Formula & Symmetry & System & Method & Remark & Calculated electronic band gap [eV] & measured \\
\hline
Fe$_4$Sb$_4$Se$_3$S & P1 & at 5 gigapascals & HSE06 hybrid DFT & - & 1.24 & - \\
MnFe5Ga2 & I4/mmm & - & r2SCAN-L & - & 0.00 & - \\
Cd$_3$Zn$_2$Se$_3$Te$_2$ & Cm & uniaxial [100] strain of -1.5% & evGW0@r2SCAN & - & 1.61 & - \\
C10H6S2 & P-1 & at 1 GPa & HSE06+D3 & - & 3.20 & - \\
MnP-type PdSn & - & - & rSCAN & - & 0.00 & band gap 0 eV (B31, a metal, no gap) \\
intermetallic Nb$_3$W$_2$Mo$_2$ & R$\bar{3}$m & - & r2SCAN+rVV10 & - & 0.00 & - \\
SrBiFeNbO$_6$ & R3 & - & PBEsol+DMFT & - & 1.81 & - \\
strontium calcium silicide Sr$_3$Ca$_3$Si$_{10}$ & C2 & - & HSE12s & - & 0.00 & - \\
neptunium gold germanide NpAu$_2$Ge$_2$ & I4/mmm & - & PBEsol+SOC & not the ground state & 0.00 & - \\
YGe2TaO8 & I-4m2 & +3% uniaxial strain along [001] & HSE03 & - & 4.80 & - \\
intermetallic TiPdAu & I4mm & uniaxial [110] strain of -2% & r2SCAN+rVV10 & - & 0.00 & - \\
rubidium lead telluride Rb$_2$PbTe$_2$ & Ibam & (001) in-plane biaxial strain of +0.75% & ωB97X & - & 5.40 & - \\